First-principles data

Compound; Space group; Case; Method; Remark; Result
hydroxylated monoclinic HfO2(-111), with 2.3 terminal OH and 2.3 bridging OH per nm²; -; band of the O-H stretch of OH bonded to Hf (one mode per cell) at the reacting site before the step O-H* + AlMe3 → O-AlMe2* + CH4, 1.3 nm² cell; PBEsol; such values missed their lab check in r2SCAN+rVV10; harmonic frequency 3704 1/cm
β-Si3N4(10-10) with 4.5 NH2 and 4.5 NH per nm²; -; band of the symmetric N-H stretch of NH2 bonded to Si (one mode per cell) at the reacting site after the step N-H* + Hf(NMe2)4 → N-Hf(NMe2)3* + HNMe2, 1.3 nm² cell; rev-vdW-DF2; "such values missed their lab check in r2SCAN+rVV10; the product may have lower forms"; harmonic frequency 3411 1/cm
hydroxylated α-cristobalite SiO2(101) (single silanols, 4.9 OH/nm²); -; "band of the C-H stretch of CH3 bonded to C (mixed with the antisymmetric C-H stretch of CH2 bonded to C and Zn; one mode per cell) at the reacting site after the step Hf-O-H* + ZnEt2 → Hf-O-ZnEt* + C2H6 (earlier: HfCl4 binds at O-H and loses Cl as HCl, then H2O replaces the grafted group's Cl with OH, releasing HCl (three times)), computational cell 1.6 nm² in area"; rev-vdW-DF2; "such values missed their lab check in r2SCAN+rVV10; the product may have lower forms"; harmonic frequency 2983 1/cm
wurtzite gallium nitride; P63mc, #186; S-on-N substitution complexed with a vacancy on the N sublattice, charge 0, Cs symmetry, local vibrational mode: the 2nd highest of 3, in a phonon gap; RPBE at r2SCAN's lattice; "its lab check passed, but had no case like this; the structure may be metastable in r2SCAN"; harmonic vibrational frequency 371 1/cm
Ge(100)-(2×1) with the dangling bond of each dimer atom saturated by H; -; "band of the symmetric Hf-N stretch of N bonded to two C and Hf (mixed with the rock of CH3 bonded to N; symmetric N-C stretch of CH3 bonded to N; one mode per cell) at the reacting site after the step Ge-H* + Hf(NMe2)4 → Ge-Hf(NMe2)3* + HNMe2, computational cell 1.3 nm² in area"; r2SCAN+rVV10; the product may have lower forms; "harmonic frequency 541 1/cm; harmonic band position after H → D exchange 480 1/cm"
Mo(110) (clean); -; band of the symmetric Mo-Si stretch of SiH bonded to four Mo (one mode per cell) at the reacting site before the step SiH2* → SiH* + H* (earlier: SiH4 dissociates at its bond to H, then the fragment gives H to the face), computational cell 1.1 nm² in area; rev-vdW-DF2; such values missed their lab check in r2SCAN+rVV10; harmonic frequency 367 1/cm
bare Ru(0001); -; "band of the antisymmetric deformation of CH3 bonded to C (mixed with the umbrella of CH3 bonded to C; the 3rd highest in wavenumber of 3 such; one mode per cell) at the reacting site after the step Cu(acac)2 → Cu(acac)* + acac*, 1.0 nm² cell"; r2SCAN+rVV10; "such values missed their lab check in r2SCAN+rVV10; the product may have lower forms"; "harmonic frequency 1337 1/cm; harmonic band position after H → D exchange 980 1/cm"
Si(111), with one OH on each top Si atom; -; band of the O-H stretch of weakly hydrogen-bonded OH bonded to Si (one mode per cell) at the reacting site after the step O-H* + MoO2Cl2 → O-MoO2Cl* + HCl, 1.2 nm² cell; rev-vdW-DF2; "an idealized termination; the product may have lower forms"; harmonic frequency 3609 1/cm